Calculated properties

Compound, Symmetry, Method, Remark, Result
LaCo2, No. 191, r2SCAN, -, site magnetic moment (max.) 1.71 μ_B; magnetisation μ0M 0.00 T; absolute spin polarisation at the Fermi level 0.0 %; ferromagnetic stabilization energy relative to the lowest competing magnetic order -57.5 meV per magnetic atom
ScMn4Be8, No. 139, r2SCAN, -, site magnetic moment (max.) 2.56 μ_B; magnetisation μ0M 0.00 T; absolute spin polarisation at the Fermi level 0.0 %; ferromagnetic stabilization energy relative to the lowest competing magnetic order -171.7 meV per magnetic atom
YCrSbO6, No. 5, r²SCAN+U, -, site magnetic moment (max.) 1.70 μ_B; magnetisation μ0M 0.21 T; ferromagnetic stabilization energy relative to the lowest competing magnetic order 1 meV per magnetic atom
Rb5Mn6F17, No. 71, r²SCAN+U, -, site magnetic moment (max.) 4.27 μ_B; magnetisation μ0M 0.00 T; ferromagnetic stabilization energy relative to the lowest competing magnetic order -26 meV per magnetic atom
Sr3Ni2O5F2, No. 139, r2SCAN, -, site magnetic moment (max.) 0.73 μ_B; magnetisation μ0M 0.00 T; absolute spin polarisation at the Fermi level 0.0 %; ferromagnetic stabilization energy relative to the lowest competing magnetic order -96 meV per magnetic atom
Fe2OCl4·4H2O, No. 111, r²SCAN+rVV10, -, site magnetic moment (max.) 3.51 μ_B; magnetisation μ0M 0.00 T; ferromagnetic stabilization energy relative to the lowest competing magnetic order -256 meV per magnetic atom
Sr2MnO3F, No. 129, r²SCAN+U, -, site magnetic moment (max.) 3.17 μ_B; magnetisation μ0M 0.00 T; ferromagnetic stabilization energy relative to the lowest competing magnetic order -1 meV per magnetic atom
Nb2Co7, No. 69, r2SCAN, -, site magnetic moment (max.) 1.79 μ_B; magnetisation μ0M 1.04 T; absolute spin polarisation at the Fermi level 44 %; ferromagnetic stabilization energy relative to the lowest competing magnetic order 40 meV per magnetic atom
CoO2, I4/m, r²SCAN+rVV10, -, site magnetic moment (max.) 0.65 μ_B; magnetisation μ0M 0.00 T; ferromagnetic stabilization energy relative to the lowest competing magnetic order -3 meV per magnetic atom
CrO, P42/mmc, r²SCAN+U, -, site magnetic moment (max.) 2.87 μ_B; magnetisation μ0M 0.00 T; ferromagnetic stabilization energy relative to the lowest competing magnetic order -275 meV per magnetic atom
Cs2K2Ni3F10, I4/mmm, r²SCAN+U, -, site magnetic moment (max.) 1.74 μ_B; magnetisation μ0M 0.00 T; ferromagnetic stabilization energy relative to the lowest competing magnetic order -58.7 meV per magnetic atom
Fe3Co4Ga, No. 229, r2SCAN, -, site magnetic moment (max.) 3.05 μ_B; magnetisation μ0M 1.89 T; absolute spin polarisation at the Fermi level 64 %; ferromagnetic stabilization energy relative to the lowest competing magnetic order 199 meV per magnetic atom
LaGdN2, R-3m, r2SCAN, -, site magnetic moment (max.) 6.93 μ_B; magnetisation μ0M 1.20 T; ferromagnetic stabilization energy relative to the lowest competing magnetic order 1 meV per magnetic atom
SrNiMnN2, No. 59, r2SCAN, -, site magnetic moment (max.) 3.10 μ_B; magnetisation μ0M 0.00 T; absolute spin polarisation at the Fermi level 0.0 %; ferromagnetic stabilization energy relative to the lowest competing magnetic order -81.6 meV per magnetic atom
Zr2Fe9Si8, No. 191, r2SCAN, -, site magnetic moment (max.) 2.28 μ_B; magnetisation μ0M 0.00 T; absolute spin polarisation at the Fermi level 0.0 %; ferromagnetic stabilization energy relative to the lowest competing magnetic order -62 meV per magnetic atom
Ba4Fe4O9, No. 69, r²SCAN+U, -, site magnetic moment (max.) 3.91 μ_B; magnetisation μ0M 0.00 T; ferromagnetic stabilization energy relative to the lowest competing magnetic order -174 meV per magnetic atom
MgV2O2(PO4)2, No. 12, r²SCAN+U, -, site magnetic moment (max.) 0.72 μ_B; magnetisation μ0M 0.00 T; ferromagnetic stabilization energy relative to the lowest competing magnetic order -1 meV per magnetic atom
Ca2FeF6, P-3m1, r2SCAN, -, site magnetic moment (max.) 3.53 μ_B; magnetisation μ0M 0.00 T
LaZr2Zn6, P6/mmm, r2SCAN, the magnetic order is undecided, site magnetic moment (max.) 0.23 μ_B; magnetisation μ0M 0.06 T; absolute spin polarisation at the Fermi level 22 %; ferromagnetic stabilization energy relative to the lowest competing magnetic order 3 meV per magnetic atom
double perovskite Ca3OsO6, -, r2SCAN, -, site magnetic moment (max.) 0.89 μ_B; magnetisation μ0M 0.00 T; ferromagnetic stabilization energy relative to the lowest competing magnetic order -1 meV per magnetic atom
Ba2Mn2CP2, C2/m, r2SCAN, -, site magnetic moment (max.) 3.66 μ_B; magnetisation μ0M 0.00 T; absolute spin polarisation at the Fermi level 0.0 %; ferromagnetic stabilization energy relative to the lowest competing magnetic order -434 meV per magnetic atom
Li5Mn2BiP2, No. 139, r2SCAN, -, site magnetic moment (max.) 3.92 μ_B; magnetisation μ0M 0.00 T; absolute spin polarisation at the Fermi level 0.0 %; ferromagnetic stabilization energy relative to the lowest competing magnetic order -421 meV per magnetic atom
Tl3CrBrCl4, I4/mcm, r²SCAN+U+rVV10, -, site magnetic moment (max.) 3.33 μ_B; magnetisation μ0M 0.00 T; ferromagnetic stabilization energy relative to the lowest competing magnetic order -3 meV per magnetic atom
ScMgCo4, No. 216, r2SCAN, -, site magnetic moment (max.) 1.75 μ_B; magnetisation μ0M 0.81 T; absolute spin polarisation at the Fermi level 62 %; ferromagnetic stabilization energy relative to the lowest competing magnetic order 96.7 meV per magnetic atom